DFT results

* amorphous InGaZnO4 of low density (4.75 g/cm³), O atom (neighbours Ga at 1.83 Å (which has 4 O), Zn at 1.86 Å (3 O), Ga at 1.92 Å (3 O); 2.27 Å from the defect) at an O vacancy (charge 0; the missing O was bonded to 1 In, 1 Ga and 1 Zn; nearest metals Ga at 1.5 Å, In at 1.9 Å, Zn at 2.2 Å, Ga at 3.3 Å and Ga at 3.4 Å), 1 eV broadening, energy scale calibrated to ZnO's measured peak: LAK with a full core hole on r2SCAN geometries (remark: such values missed their lab check; a learned potential made the glass) E$_{onset}$ (O K-edge, σ = 0.25 Mb) 531.93 eV, O K-edge XAS centroid (528–548 eV) 538.65 eV, location of the 1st of 2 maxima in the O K-edge absorption cross-section 534.2 eV, energy position of oxygen K-edge XANES peak 2 of 2 537.8 eV